Computed values

1. In_4/F-TiN(111) (full F layer on the next N sites), minimum-energy configuration found, non-reacted with the surface: RPBE (remark: the same calculation in r2SCAN+rVV10 missed its lab check; an idealized termination) Eb/n relative to isolated adatoms (positive = attractive) 0.38 eV, binding energy per atom relative to free atoms (positive = bound) 1.12 eV, dissociation energy into adsorbed 2-atom and 2-atom clusters 1.35 eV
2. 3-atom Mg cluster on the Cu(100) surface, minimum-energy configuration found, non-reacted with the surface: r2SCAN+rVV10 (remark: this method missed its lab check; a much lower form may have been missed; the program warned about an electronic state) Eb/n relative to isolated adatoms (positive = attractive) 0.07 eV, single-atom removal energy, referenced to an isolated adatom on the surface 0.08 eV, ΔE per atom relative to bulk metal -0.30 eV, binding energy per atom relative to free atoms (positive = bound) 2.12 eV
3. Mn_n cluster (n = 6) on silylated α-cristobalite SiO2(101) (OSiMe3 coverage 2.4 nm⁻², OH coverage 2.4 nm⁻²), minimum-energy configuration found, non-reacted with the surface: HSE06+D3(BJ)//r2SCAN+rVV10 (remark: the same calculation in r2SCAN+rVV10 missed its lab check; an atom lies within the surface; may include a change of the surface itself; includes the cost of raising sunken adatoms to the surface; rests on an intact structure that is metastable against reacting with the surface; its magnetic state differs between methods) Eb/n relative to isolated adatoms (positive = attractive) 0.50 eV
4. In_5/CoSi2(111) (bare, Si-Co-Si-terminated), minimum-energy configuration found, non-reacted with the surface: r2SCAN+rVV10 (remark: this method missed its lab check; a much lower form may have been missed; a larger cell may hold a lower, longer shape; the flat form may be barely stable, or a saddle; the heaped form may be barely stable, or a saddle; the flat form isn't level) Eb/n relative to isolated adatoms (positive = attractive) -0.27 eV, single-atom removal energy, referenced to an isolated adatom on the surface -0.79 eV, binding energy per atom relative to free atoms (positive = bound) 3.20 eV, dissociation energy into adsorbed 3-atom and 2-atom clusters -0.76 eV